Relaxed structures from a DFT study of a neutral P atom on N's site in clean InN(0001)-2×2 with In adatoms

They can include metastable forms and reference structures, such as a clean host or a free molecule. Learned potentials proposed many of the starting structures, and made any amorphous part.

A slab (B3F9H9In63N59P), relaxed in r2SCAN+rVV10 with the first 45 atoms held:
144
Lattice="12.2549 0 0 -6.1275 10.6131 0 0 0 30" pbc="T T F"
F 0.753 0.077 6
F 2.754 1.078 6
F 8.748 2.382 6
F 6.88 3.615 6
F 8.882 4.616 6
F 2.62 5.92 6
F 0.753 7.153 6
F 2.754 8.154 6
F -3.507 9.457 6
B 2.042 0 6.457
B 8.17 3.538 6.457
B 2.042 7.075 6.457
H 8.17 0 6.987
H -1.021 1.769 6.987
H 5.106 1.769 6.987
H 2.042 3.538 6.987
H -1.021 5.307 6.987
H 5.106 5.307 6.987
H -4.085 7.075 6.987
H -1.021 8.844 6.987
H 5.106 8.844 6.987
N 2.042 0 7.997
N 8.17 0 7.997
N -1.021 1.769 7.997
N 5.106 1.769 7.997
N 2.042 3.538 7.997
N 8.17 3.538 7.997
N -1.021 5.307 7.997
N 5.106 5.307 7.997
N -4.085 7.075 7.997
N 2.042 7.075 7.997
N -1.021 8.844 7.997
N 5.106 8.844 7.997
In 4.085 0 8.685
In 10.213 0 8.685
In 1.021 1.769 8.685
In 7.149 1.769 8.685
In -2.042 3.538 8.685
In 4.085 3.538 8.685
In 1.021 5.307 8.685
In 7.149 5.307 8.685
In -2.043 7.075 8.685
In 4.085 7.075 8.685
In -5.106 8.844 8.685
In 1.021 8.844 8.685
N 10.218 0.002 10.835
N 1.011 1.776 10.838
N 7.149 1.761 10.849
N -2.028 3.535 10.846
N 4.083 3.542 10.838
N 1.016 5.305 10.846
N 7.147 5.32 10.838
N -2.048 7.072 10.836
N 4.089 7.079 10.846
N 1.019 8.847 10.838
N 7.144 8.83 10.846
N -2.036 10.609 10.85
In 2.031 0.002 11.521
In 5.107 1.769 11.547
In 2.03 3.536 11.547
In 8.174 3.549 11.521
In 5.114 5.317 11.547
In 2.041 7.078 11.543
In -1.014 8.836 11.548
In 2.046 10.602 11.547
In -1.018 1.77 11.569
In -1.021 5.306 11.558
In 8.167 7.072 11.571
In 5.107 8.844 11.558
N 2.018 0.006 13.684
N -1.012 1.768 13.73
N 5.106 1.772 13.712
N 2.019 3.533 13.7
N 8.176 3.563 13.684
N -1.023 5.309 13.713
N 5.123 5.324 13.701
N 2.037 7.085 13.713
N 8.166 7.066 13.732
N -1.005 8.825 13.702
N 5.106 8.846 13.713
N 2.051 10.59 13.7
In 7.183 1.772 14.335
In 4.068 3.566 14.344
In -2.061 10.588 14.335
In -2.044 3.541 14.407
In 1.019 5.311 14.407
In -2.041 7.073 14.417
In 4.083 7.079 14.407
In -5.108 8.847 14.408
In 4.087 10.611 14.416
In 1.028 1.767 14.454
In 7.147 5.298 14.457
In 1.02 8.848 14.454
N 7.193 1.769 16.481
N 4.062 3.576 16.487
N -2.063 10.58 16.481
N 1.043 1.77 16.646
N 10.211 3.537 16.564
N 1.02 5.308 16.564
N -2.042 7.077 16.574
N 4.083 7.075 16.563
N -5.106 8.847 16.567
N 1.011 8.864 16.647
N 4.085 10.612 16.57
N 7.136 5.285 16.652
In 5.108 1.772 16.995
In 8.185 0.048 17.297
In 11.212 1.769 17.271
In 8.187 3.487 17.3
In 2.073 3.576 17.295
In -1.021 5.304 17.278
In 5.054 5.298 17.297
In -4.077 7.093 17.267
In 2.052 7.057 17.274
In 5.105 8.842 17.278
In -1.068 8.86 17.294
In -4.05 10.58 17.294
P 5.11 1.767 19.425
N -1.022 5.304 19.39
N 5.106 8.84 19.39
N 8.259 0.018 19.49
N 11.23 1.769 19.452
N 8.252 3.513 19.493
N 2.011 3.624 19.487
N 5.044 5.366 19.491
N -4.086 7.075 19.452
N 2.044 7.073 19.454
N -1.078 8.796 19.489
N -4.101 10.54 19.488
In 1.057 1.772 19.828
In 7.126 5.268 19.82
In 1.006 8.877 19.829
In 10.281 0.001 20.301
In -1.983 3.53 20.307
In 0.989 5.366 20.305
In -2.068 7.031 20.266
In 4.049 7.122 20.308
In 7.123 8.8 20.269
In 7.4 1.76 20.512
In 3.952 3.747 20.5
In -2.165 10.403 20.528
In -1.053 5.309 22.302
In 5.123 8.82 22.302
In 5.126 1.805 22.391

A slab (B3F9H9In63N59P, net moment 1 μB), relaxed in r2SCAN+rVV10 with the first 45 atoms held:
144
Lattice="12.2549 0 0 -6.1275 10.6131 0 0 0 30" pbc="T T F"
F 0.753 0.077 6
F 2.754 1.078 6
F 8.748 2.382 6
F 6.88 3.615 6
F 8.882 4.616 6
F 2.62 5.92 6
F 0.753 7.153 6
F 2.754 8.154 6
F -3.507 9.457 6
B 2.042 0 6.457
B 8.17 3.538 6.457
B 2.042 7.075 6.457
H 8.17 0 6.987
H -1.021 1.769 6.987
H 5.106 1.769 6.987
H 2.042 3.538 6.987
H -1.021 5.307 6.987
H 5.106 5.307 6.987
H -4.085 7.075 6.987
H -1.021 8.844 6.987
H 5.106 8.844 6.987
N 2.042 0 7.997
N 8.17 0 7.997
N -1.021 1.769 7.997
N 5.106 1.769 7.997
N 2.042 3.538 7.997
N 8.17 3.538 7.997
N -1.021 5.307 7.997
N 5.106 5.307 7.997
N -4.085 7.075 7.997
N 2.042 7.075 7.997
N -1.021 8.844 7.997
N 5.106 8.844 7.997
In 4.085 0 8.685
In 10.213 0 8.685
In 1.021 1.769 8.685
In 7.149 1.769 8.685
In -2.042 3.538 8.685
In 4.085 3.538 8.685
In 1.021 5.307 8.685
In 7.149 5.307 8.685
In -2.043 7.075 8.685
In 4.085 7.075 8.685
In -5.106 8.844 8.685
In 1.021 8.844 8.685
N 10.216 0.003 10.835
N 1.012 1.776 10.84
N 7.148 1.761 10.85
N -2.03 3.535 10.846
N 4.083 3.541 10.839
N 1.017 5.303 10.846
N 7.146 5.318 10.839
N -2.046 7.074 10.836
N 4.09 7.077 10.846
N 1.018 8.848 10.84
N 7.145 8.832 10.846
N -2.035 10.61 10.85
In 2.034 0.002 11.524
In 2.032 3.536 11.548
In 8.173 3.547 11.522
In 5.114 5.315 11.549
In 2.041 7.078 11.54
In 2.045 10.603 11.548
In -1.018 1.77 11.566
In 5.107 1.768 11.55
In -1.021 5.306 11.553
In 8.167 7.072 11.565
In -1.014 8.838 11.551
In 5.106 8.844 11.553
N 2.023 0.007 13.691
N -1.014 1.768 13.727
N 5.106 1.771 13.717
N 2.024 3.533 13.705
N 8.175 3.56 13.686
N -1.022 5.308 13.707
N 5.122 5.321 13.706
N 2.037 7.086 13.711
N 8.166 7.066 13.726
N -1.006 8.83 13.709
N 5.104 8.847 13.707
N 2.05 10.593 13.703
In 7.18 1.773 14.344
In -2.058 10.592 14.349
In 1.025 1.768 14.447
In -2.044 3.542 14.402
In 4.071 3.563 14.354
In 1.018 5.312 14.402
In -2.042 7.071 14.408
In 4.083 7.08 14.402
In 7.145 8.845 14.399
In 4.087 10.61 14.412
In 7.149 5.3 14.454
In 1.024 8.847 14.452
N 7.185 1.77 16.495
N 4.067 3.569 16.505
N -2.061 10.585 16.508
N 1.035 1.771 16.644
N -2.044 3.541 16.559
N 1.018 5.309 16.559
N 7.141 5.29 16.649
N -2.043 7.072 16.562
N 4.085 7.077 16.559
N 7.144 8.842 16.556
N 1.018 8.86 16.649
N 4.084 10.61 16.567
In 5.109 1.772 17.026
In 8.188 0.047 17.294
In 11.203 1.771 17.264
In 8.19 3.494 17.295
In 2.065 3.578 17.283
In -1.022 5.306 17.281
In 5.062 5.306 17.287
In -4.073 7.099 17.27
In 2.058 7.05 17.271
In -1.061 8.841 17.275
In 5.106 8.843 17.282
In -4.07 10.576 17.273
N 11.212 1.769 19.446
N -1.022 5.317 19.39
N -4.077 7.088 19.447
N 5.116 8.839 19.391
N 8.262 0.008 19.487
P 5.161 1.805 19.495
N 8.253 3.519 19.488
N 1.996 3.618 19.478
N 5.052 5.363 19.483
N 2.054 7.059 19.451
N -1.067 8.779 19.477
N -4.129 10.537 19.474
In 1.03 1.771 19.817
In 7.139 5.283 19.817
In 1.019 8.86 19.818
In -1.978 3.546 20.298
In 0.982 5.366 20.321
In -2.078 7.023 20.323
In 4.061 7.129 20.304
In 7.12 8.781 20.33
In -2.169 10.412 20.35
In 4.157 10.605 20.308
In 7.483 1.751 20.543
In 3.914 3.783 20.467
In -1.026 5.303 22.319
In 5.102 8.847 22.319
In 5.229 1.969 22.433

A slab (B3F9H9In63N59P), relaxed in r2SCAN+rVV10 with the first 45 atoms held:
144
Lattice="12.2549 0 0 -6.1275 10.6131 0 0 0 30" pbc="T T F"
F 0.753 0.077 6
F 2.754 1.078 6
F 8.748 2.382 6
F 6.88 3.615 6
F 8.882 4.616 6
F 2.62 5.92 6
F 0.753 7.153 6
F 2.754 8.154 6
F -3.507 9.457 6
B 2.042 0 6.457
B 8.17 3.538 6.457
B 2.042 7.075 6.457
H 8.17 0 6.987
H -1.021 1.769 6.987
H 5.106 1.769 6.987
H 2.042 3.538 6.987
H -1.021 5.307 6.987
H 5.106 5.307 6.987
H -4.085 7.075 6.987
H -1.021 8.844 6.987
H 5.106 8.844 6.987
N 2.042 0 7.997
N 8.17 0 7.997
N -1.021 1.769 7.997
N 5.106 1.769 7.997
N 2.042 3.538 7.997
N 8.17 3.538 7.997
N -1.021 5.307 7.997
N 5.106 5.307 7.997
N -4.085 7.075 7.997
N 2.042 7.075 7.997
N -1.021 8.844 7.997
N 5.106 8.844 7.997
In 4.085 0 8.685
In 10.213 0 8.685
In 1.021 1.769 8.685
In 7.149 1.769 8.685
In -2.042 3.538 8.685
In 4.085 3.538 8.685
In 1.021 5.307 8.685
In 7.149 5.307 8.685
In -2.043 7.075 8.685
In 4.085 7.075 8.685
In -5.106 8.844 8.685
In 1.021 8.844 8.685
N 4.095 -0.001 10.845
N 10.211 0.001 10.836
N 1.018 1.778 10.842
N 7.147 1.762 10.847
N -2.035 3.538 10.845
N 4.084 3.54 10.835
N 1.02 5.299 10.845
N 7.143 5.314 10.844
N -2.043 7.078 10.836
N 4.091 7.07 10.844
N 7.146 8.835 10.846
N 1.017 8.851 10.844
In 2.043 0.003 11.525
In 5.106 1.77 11.548
In 8.17 3.541 11.532
In -1.019 5.306 11.548
In 2.042 7.077 11.533
In 5.104 8.839 11.545
In -1.018 1.771 11.551
In 2.041 3.537 11.558
In 5.108 5.307 11.559
In 8.168 7.071 11.556
In -1.018 8.847 11.558
In 2.039 10.61 11.556
N 2.042 0.009 13.69
N -1.015 1.771 13.708
N 5.104 1.774 13.702
N 2.043 3.535 13.716
N 8.171 3.546 13.7
N -1.018 5.309 13.701
N 5.109 5.305 13.717
N 2.04 7.078 13.7
N 8.169 7.068 13.715
N -1.015 8.848 13.718
N 5.098 8.834 13.698
N 2.039 10.607 13.716
In 4.082 0.008 14.395
In 1.023 1.767 14.421
In 7.146 1.775 14.386
In -2.039 3.542 14.396
In 4.085 3.537 14.41
In 1.022 5.309 14.402
In 7.145 5.303 14.43
In -2.038 7.074 14.395
In 4.078 7.07 14.411
In 1.024 8.837 14.431
In -5.111 8.851 14.374
In 4.091 10.61 14.383
N 7.145 1.776 16.545
N 7.134 8.856 16.526
N 4.101 10.606 16.533
N 4.082 0.019 16.557
N 1.02 1.765 16.599
N -2.026 3.545 16.558
N 4.079 3.531 16.565
N 1.018 5.299 16.559
N 7.142 5.303 16.615
N -2.035 7.076 16.55
N 4.073 7.058 16.574
N 1.023 8.836 16.615
In 8.199 0.027 17.214
In 8.195 3.514 17.241
In -4.078 7.116 17.213
In -1.053 8.855 17.239
In 5.111 1.779 17.288
In 11.211 1.762 17.254
In 2.046 3.547 17.279
In -1.013 5.315 17.289
In 5.073 5.291 17.294
In 2.044 7.037 17.298
In 5.101 8.835 17.261
In -4.081 10.588 17.255
N 8.229 0.049 19.385
N 11.131 1.731 19.435
N 5.197 1.769 19.409
N 8.235 3.529 19.431
N -1.066 5.386 19.41
N -4.075 7.152 19.383
N 5.099 8.831 19.369
N -1.06 8.897 19.429
N -4.066 10.504 19.436
N 5.157 5.335 19.48
N 2.042 7.131 19.482
P 2.098 3.643 19.848
In 7.234 5.341 19.821
In 1.009 8.934 19.823
In 0.888 1.535 20.019
In 4.074 0.057 20.216
In 7.256 1.773 20.233
In -1.985 3.558 20.217
In -2.093 7.171 20.23
In 4.083 7.072 20.267
In 7.123 8.802 20.292
In 4.062 10.57 20.288
In 4.505 3.558 20.565
In 0.824 5.685 20.579
In 5.359 1.479 22.329
In -1.414 5.387 22.33
In 5.092 8.824 22.269

A slab (B3F9H9In63N59P), relaxed in r2SCAN+rVV10 with the first 45 atoms held:
144
Lattice="12.2549 0 0 -6.1275 10.6131 0 0 0 30" pbc="T T F"
F 0.753 0.077 6
F 2.754 1.078 6
F 8.748 2.382 6
F 6.88 3.615 6
F 8.882 4.616 6
F 2.62 5.92 6
F 0.753 7.153 6
F 2.754 8.154 6
F -3.507 9.457 6
B 2.042 0 6.457
B 8.17 3.538 6.457
B 2.042 7.075 6.457
H 8.17 0 6.987
H -1.021 1.769 6.987
H 5.106 1.769 6.987
H 2.042 3.538 6.987
H -1.021 5.307 6.987
H 5.106 5.307 6.987
H -4.085 7.075 6.987
H -1.021 8.844 6.987
H 5.106 8.844 6.987
N 2.042 0 7.997
N 8.17 0 7.997
N -1.021 1.769 7.997
N 5.106 1.769 7.997
N 2.042 3.538 7.997
N 8.17 3.538 7.997
N -1.021 5.307 7.997
N 5.106 5.307 7.997
N -4.085 7.075 7.997
N 2.042 7.075 7.997
N -1.021 8.844 7.997
N 5.106 8.844 7.997
In 4.085 0 8.685
In 10.213 0 8.685
In 1.021 1.769 8.685
In 7.149 1.769 8.685
In -2.042 3.538 8.685
In 4.085 3.538 8.685
In 1.021 5.307 8.685
In 7.149 5.307 8.685
In -2.043 7.075 8.685
In 4.085 7.075 8.685
In -5.106 8.844 8.685
In 1.021 8.844 8.685
N 10.212 0.002 10.839
N 1.006 1.763 10.837
N 7.164 1.759 10.84
N -2.036 3.536 10.85
N 4.084 3.539 10.842
N 1.009 5.313 10.84
N 7.161 5.316 10.837
N -2.043 7.077 10.839
N 4.085 7.09 10.84
N 1.018 8.85 10.847
N 7.147 8.838 10.85
N -2.041 10.595 10.84
In 2.041 0.003 11.547
In 5.121 1.744 11.51
In 2.011 3.536 11.516
In 8.168 3.54 11.548
In 5.123 5.332 11.517
In 11.231 1.77 11.569
In -1.026 5.305 11.562
In -4.085 7.078 11.568
In 2.041 7.078 11.55
In -1.014 8.84 11.569
In 5.11 8.848 11.562
In 2.043 10.604 11.569
N 2.045 0.018 13.719
N 5.126 1.735 13.652
N -1.019 1.772 13.727
N 1.997 3.533 13.659
N 8.152 3.545 13.72
N -1.027 5.303 13.717
N 5.133 5.343 13.66
N 2.045 7.07 13.723
N 8.166 7.076 13.726
N -1.006 8.838 13.728
N 5.113 8.848 13.716
N 2.04 10.598 13.727
In 4.083 3.54 14.18
In 4.093 0 14.414
In 10.214 -0.001 14.412
In 7.144 1.762 14.415
In 10.199 3.538 14.419
In 1.017 5.3 14.421
In -2.043 7.073 14.412
In 4.093 7.076 14.421
In -5.1 8.856 14.42
In 1.02 1.778 14.457
In 7.142 5.313 14.457
In 1.029 8.832 14.464
N 10.221 0.002 16.561
N 0.95 1.743 16.642
N 7.22 1.715 16.574
P 4.091 3.527 16.625
N 10.181 3.537 16.578
N 0.94 5.343 16.581
N 7.208 5.358 16.642
N -2.048 7.068 16.561
N 4.095 7.165 16.58
N -5.09 8.871 16.579
N -2.031 10.523 16.572
N 1.038 8.819 16.654
In 2.074 0.003 17.301
In 11.152 1.767 17.305
In 8.151 3.513 17.299
In -1.088 5.311 17.31
In 2.075 7.021 17.307
In -4.041 7.147 17.31
In -1.031 8.78 17.305
In 5.135 8.905 17.312
In 2.104 10.593 17.308
In 5.247 1.52 17.4
In 1.793 3.575 17.422
In 5.201 5.543 17.418
N -1.018 5.303 19.417
N 5.108 8.84 19.416
N 8.196 0.021 19.499
N 5.14 1.711 19.488
N 11.184 1.758 19.488
N 8.185 3.499 19.488
N 2.078 7.021 19.5
N -4.044 7.12 19.496
N -1.043 8.832 19.492
N -4.053 10.579 19.489
N 1.996 3.551 19.603
N 5.123 5.357 19.597
In 1.036 8.828 19.87
In 0.993 1.721 19.953
In 7.208 5.314 19.953
In 4.101 3.524 20.216
In -2.038 3.533 20.307
In 7.146 8.843 20.311
In 4.086 10.606 20.349
In 7.187 1.762 20.373
In 0.996 5.333 20.385
In -2.026 7.076 20.351
In 4.08 7.108 20.399
In -2.05 10.565 20.383
In 5.091 1.762 22.301
In -1.083 5.271 22.315
In 5.148 8.884 22.316

A slab (B3F9H9In63N59P, net moment 1 μB), relaxed in r2SCAN+rVV10 with the first 45 atoms held:
144
Lattice="12.2549 0 0 -6.1275 10.6131 0 0 0 30" pbc="T T F"
F 0.753 0.077 6
F 2.754 1.078 6
F 8.748 2.382 6
F 6.88 3.615 6
F 8.882 4.616 6
F 2.62 5.92 6
F 0.753 7.153 6
F 2.754 8.154 6
F -3.507 9.457 6
B 2.042 0 6.457
B 8.17 3.538 6.457
B 2.042 7.075 6.457
H 8.17 0 6.987
H -1.021 1.769 6.987
H 5.106 1.769 6.987
H 2.042 3.538 6.987
H -1.021 5.307 6.987
H 5.106 5.307 6.987
H -4.085 7.075 6.987
H -1.021 8.844 6.987
H 5.106 8.844 6.987
N 2.042 0 7.997
N 8.17 0 7.997
N -1.021 1.769 7.997
N 5.106 1.769 7.997
N 2.042 3.538 7.997
N 8.17 3.538 7.997
N -1.021 5.307 7.997
N 5.106 5.307 7.997
N -4.085 7.075 7.997
N 2.042 7.075 7.997
N -1.021 8.844 7.997
N 5.106 8.844 7.997
In 4.085 0 8.685
In 10.213 0 8.685
In 1.021 1.769 8.685
In 7.149 1.769 8.685
In -2.042 3.538 8.685
In 4.085 3.538 8.685
In 1.021 5.307 8.685
In 7.149 5.307 8.685
In -2.043 7.075 8.685
In 4.085 7.075 8.685
In -5.106 8.844 8.685
In 1.021 8.844 8.685
N 10.211 0.002 10.839
N 1.008 1.765 10.839
N 7.161 1.758 10.843
N -2.037 3.536 10.85
N 4.084 3.539 10.844
N 1.011 5.311 10.842
N 7.158 5.316 10.839
N -2.043 7.077 10.839
N 4.086 7.087 10.842
N 1.018 8.849 10.846
N 7.147 8.839 10.849
N -2.04 10.598 10.843
In 2.041 0.003 11.544
In 5.119 1.747 11.516
In 2.015 3.536 11.522
In 8.168 3.54 11.545
In 5.121 5.329 11.522
In 2.041 7.078 11.547
In 11.231 1.77 11.565
In -1.026 5.305 11.557
In -4.085 7.078 11.565
In -1.013 8.84 11.566
In 5.11 8.848 11.557
In 2.042 10.604 11.567
N 2.045 0.018 13.719
N 5.124 1.738 13.664
N -1.021 1.772 13.724
N 2.004 3.534 13.672
N 8.154 3.545 13.719
N -1.027 5.304 13.713
N 5.129 5.338 13.672
N 2.044 7.072 13.722
N 8.167 7.077 13.724
N -1.005 8.838 13.727
N 5.112 8.849 13.713
N 2.04 10.596 13.727
In 4.084 3.539 14.203
In 10.214 -0.001 14.407
In 7.149 1.761 14.41
In 10.202 3.54 14.414
In 1.014 5.304 14.415
In 7.146 5.314 14.449
In -2.042 7.073 14.406
In 4.091 7.08 14.414
In -5.102 8.855 14.414
In -2.036 10.609 14.409
In 1.016 1.775 14.45
In 1.028 8.832 14.464
N 10.219 0.001 16.558
N 0.941 1.738 16.64
N 7.226 1.714 16.575
N 10.183 3.541 16.574
N 0.934 5.35 16.577
N 7.215 5.361 16.638
N -2.046 7.069 16.557
N 4.091 7.173 16.576
N -5.095 8.872 16.574
N -2.035 10.517 16.573
P 4.09 3.527 16.672
N 1.036 8.817 16.66
In 2.068 0 17.294
In 11.142 1.767 17.303
In 8.157 3.517 17.293
In -1.092 5.315 17.316
In 2.075 7.019 17.314
In -4.037 7.154 17.299
In -1.031 8.775 17.307
In 5.134 8.91 17.315
In 2.107 10.586 17.306
In 5.262 1.496 17.383
In 1.759 3.574 17.401
In 5.216 5.571 17.4
N -1.009 5.301 19.422
N 5.104 8.834 19.421
N 8.19 0.018 19.5
N 5.157 1.679 19.508
N 11.171 1.756 19.488
N 8.192 3.508 19.484
N 2.08 7.01 19.505
N -4.042 7.124 19.482
N -1.047 8.834 19.5
N -4.067 10.577 19.485
N 1.985 3.54 19.598
N 5.133 5.362 19.599
In 4.104 3.508 19.942
In 1.035 8.817 19.869
In 0.972 1.71 19.952
In 7.222 5.323 19.951
In -2.027 3.539 20.318
In 7.14 8.83 20.318
In 7.221 1.774 20.36
In 0.996 5.331 20.425
In -2.03 7.068 20.354
In 4.075 7.114 20.424
In -2.084 10.547 20.375
In 4.082 10.597 20.355
In 5.149 1.698 22.319
In -1.093 5.295 22.339
In 5.162 8.907 22.338

A slab (B3F9H9In63N59P), relaxed in r2SCAN+rVV10 with the first 45 atoms held:
144
Lattice="12.2549 0 0 -6.1275 10.6131 0 0 0 30" pbc="T T F"
F 0.753 0.077 6
F 2.754 1.078 6
F 8.748 2.382 6
F 6.88 3.615 6
F 8.882 4.616 6
F 2.62 5.92 6
F 0.753 7.153 6
F 2.754 8.154 6
F -3.507 9.457 6
B 2.042 0 6.457
B 8.17 3.538 6.457
B 2.042 7.075 6.457
H 8.17 0 6.987
H -1.021 1.769 6.987
H 5.106 1.769 6.987
H 2.042 3.538 6.987
H -1.021 5.307 6.987
H 5.106 5.307 6.987
H -4.085 7.075 6.987
H -1.021 8.844 6.987
H 5.106 8.844 6.987
N 2.042 0 7.997
N 8.17 0 7.997
N -1.021 1.769 7.997
N 5.106 1.769 7.997
N 2.042 3.538 7.997
N 8.17 3.538 7.997
N -1.021 5.307 7.997
N 5.106 5.307 7.997
N -4.085 7.075 7.997
N 2.042 7.075 7.997
N -1.021 8.844 7.997
N 5.106 8.844 7.997
In 4.085 0 8.685
In 10.213 0 8.685
In 1.021 1.769 8.685
In 7.149 1.769 8.685
In -2.042 3.538 8.685
In 4.085 3.538 8.685
In 1.021 5.307 8.685
In 7.149 5.307 8.685
In -2.043 7.075 8.685
In 4.085 7.075 8.685
In -5.106 8.844 8.685
In 1.021 8.844 8.685
N -2.043 3.55 10.84
N 4.1 3.541 10.83
N 1.011 5.313 10.84
N 7.144 5.314 10.847
N -2.042 7.075 10.839
N 7.14 8.822 10.84
N 1.016 8.852 10.847
N -2.019 10.61 10.84
N 4.075 10.602 10.83
N 1.016 1.777 10.851
N 7.143 1.761 10.85
N 4.094 7.077 10.85
In 11.21 1.77 11.518
In 8.163 3.539 11.541
In 2.054 3.558 11.518
In 2.044 7.082 11.541
In -4.073 10.593 11.492
In 5.106 1.768 11.566
In -1.021 5.305 11.566
In 5.111 5.312 11.567
In 8.171 7.069 11.566
In -1.016 8.84 11.567
In 5.107 8.845 11.565
In 2.035 10.612 11.567
N -4.068 10.583 13.647
N 8.164 -0.001 13.726
N 5.09 1.77 13.727
N 11.2 1.767 13.665
N 8.161 3.538 13.709
N 2.061 3.566 13.665
N -1.014 5.295 13.727
N 5.11 5.312 13.725
N -4.079 7.068 13.725
N 2.046 7.083 13.708
N -1.017 8.835 13.726
N 5.114 8.86 13.725
In 1.023 1.766 14.206
In 10.209 0.008 14.429
In 7.137 1.771 14.417
In 4.079 3.546 14.428
In 10.205 3.528 14.419
In 1.033 5.308 14.419
In 7.15 5.304 14.434
In -2.036 7.064 14.425
In 4.089 7.087 14.415
In -5.096 8.848 14.42
In 1.024 8.842 14.434
In -2.052 10.605 14.419
N 7.113 1.769 16.579
N 4.15 3.588 16.585
N 10.135 3.567 16.578
N 7.149 5.307 16.612
N 1.033 5.389 16.578
N -2.025 7.044 16.584
N 4.102 7.107 16.575
N 1.023 8.844 16.612
N 7.159 8.763 16.579
N -1.979 10.561 16.578
N 4.01 10.581 16.585
P 1.022 1.767 16.692
In 8.121 0.017 17.298
In 5.072 1.766 17.305
In 8.119 3.522 17.296
In -1.004 5.275 17.305
In 5.117 5.362 17.296
In -4.047 7.042 17.298
In 2.085 7.11 17.298
In -1.008 8.793 17.295
In 5.123 8.871 17.314
In 10.925 1.769 17.423
In 2.194 3.805 17.422
In -3.93 10.344 17.425
N 5.085 1.765 19.422
N -1.012 5.286 19.421
N 5.116 8.859 19.423
N 8.183 0.033 19.49
N 8.179 3.513 19.486
N 5.078 5.318 19.483
N -4.063 7.103 19.49
N 2.067 7.054 19.485
N -1.045 8.839 19.485
N 11.147 1.771 19.589
N 2.088 3.616 19.594
N -4.038 10.537 19.591
In 1.022 1.768 19.74
In 7.149 5.313 19.909
In 1.028 8.845 19.91
In 7.14 1.773 20.292
In -2.033 7.069 20.291
In 4.088 7.079 20.333
In 4.128 3.552 20.352
In 10.182 3.559 20.375
In 1.013 5.35 20.362
In 7.137 8.814 20.379
In -2.007 10.594 20.377
In 4.066 10.587 20.375
In 5.125 1.765 22.319
In -1.039 5.325 22.32
In 5.085 8.81 22.328

A slab (B3F9H9In63N59P), relaxed in r2SCAN+rVV10 with the first 45 atoms held:
144
Lattice="12.2549 0 0 -6.1275 10.6131 0 0 0 30" pbc="T T F"
F 0.753 0.077 6
F 2.754 1.078 6
F 8.748 2.382 6
F 6.88 3.615 6
F 8.882 4.616 6
F 2.62 5.92 6
F 0.753 7.153 6
F 2.754 8.154 6
F -3.507 9.457 6
B 2.042 0 6.457
B 8.17 3.538 6.457
B 2.042 7.075 6.457
H 8.17 0 6.987
H -1.021 1.769 6.987
H 5.106 1.769 6.987
H 2.042 3.538 6.987
H -1.021 5.307 6.987
H 5.106 5.307 6.987
H -4.085 7.075 6.987
H -1.021 8.844 6.987
H 5.106 8.844 6.987
N 2.042 0 7.997
N 8.17 0 7.997
N -1.021 1.769 7.997
N 5.106 1.769 7.997
N 2.042 3.538 7.997
N 8.17 3.538 7.997
N -1.021 5.307 7.997
N 5.106 5.307 7.997
N -4.085 7.075 7.997
N 2.042 7.075 7.997
N -1.021 8.844 7.997
N 5.106 8.844 7.997
In 4.085 0 8.685
In 10.213 0 8.685
In 1.021 1.769 8.685
In 7.149 1.769 8.685
In -2.042 3.538 8.685
In 4.085 3.538 8.685
In 1.021 5.307 8.685
In 7.149 5.307 8.685
In -2.043 7.075 8.685
In 4.085 7.075 8.685
In -5.106 8.844 8.685
In 1.021 8.844 8.685
N 10.218 0.004 10.841
N 7.185 1.758 10.821
N 4.066 3.57 10.812
N -2.049 7.073 10.84
N -2.051 10.577 10.821
N 1.029 1.775 10.856
N -2.028 3.531 10.851
N 1.02 5.304 10.851
N 7.139 5.303 10.856
N 4.088 7.076 10.851
N 7.148 8.828 10.851
N 1.012 8.86 10.856
In 5.108 1.767 11.369
In -1.008 1.768 11.576
In 2.038 3.542 11.582
In 8.177 3.537 11.556
In -1.02 5.305 11.554
In 5.105 5.312 11.583
In 2.037 7.084 11.55
In 8.164 7.064 11.575
In -1.022 8.837 11.582
In 5.107 8.843 11.554
In -4.088 10.606 11.556
In 2.049 10.61 11.582
N -0.988 1.767 13.741
N 1.969 3.582 13.744
N 8.246 3.58 13.727
N -1.022 5.308 13.707
N 5.105 5.392 13.744
N 8.155 7.046 13.74
N 2.025 7.105 13.724
N -1.022 8.755 13.743
N 5.105 8.846 13.707
N -4.16 10.568 13.727
N 2.12 10.57 13.743
P 5.105 1.772 13.794
In -1.982 3.546 14.438
In 0.983 5.359 14.439
In -2.066 7.015 14.447
In 4.058 7.135 14.438
In 7.111 8.796 14.439
In 4.148 10.604 14.448
In 1.049 1.766 14.478
In 7.42 1.771 14.535
In 3.949 3.773 14.545
In 7.138 5.282 14.477
In 1.011 8.863 14.478
In -2.181 10.379 14.533
N -2.03 3.54 16.598
N 1.014 5.317 16.599
N -2.047 7.062 16.604
N 4.08 7.088 16.598
N 7.14 8.834 16.598
N 4.098 10.611 16.605
N 1.028 1.769 16.665
N 7.206 1.769 16.673
N 4.056 3.587 16.681
N 7.148 5.303 16.664
N 1.02 8.849 16.666
N -2.072 10.562 16.671
In 5.106 1.766 17.247
In 11.208 1.77 17.323
In -1.021 5.305 17.338
In -4.071 7.1 17.326
In 2.056 7.052 17.324
In 5.106 8.843 17.338
In 8.209 0.004 17.36
In 8.21 3.535 17.356
In 2.024 3.574 17.36
In 5.086 5.341 17.355
In -1.043 8.812 17.355
In -4.102 10.577 17.357
N 5.106 1.766 19.37
N -1.02 5.305 19.438
N 5.106 8.844 19.439
N 8.198 0.022 19.542
N 11.195 1.771 19.507
N 8.199 3.525 19.534
N 2.047 3.573 19.543
N 5.082 5.326 19.533
N 2.065 7.042 19.508
N -4.061 7.117 19.514
N -1.047 8.83 19.533
N -4.083 10.583 19.533
In 1.013 1.771 19.929
In 7.158 5.321 19.93
In 1.029 8.838 19.929
In 4.09 0.006 20.314
In 7.132 1.778 20.298
In 4.102 3.528 20.291
In 10.229 0.001 20.355
In -2.031 3.536 20.364
In 1.015 5.322 20.358
In -2.039 7.066 20.357
In 4.08 7.084 20.366
In 7.14 8.841 20.359
In 5.093 1.754 22.282
In -1.026 5.294 22.324
In 5.099 8.838 22.324
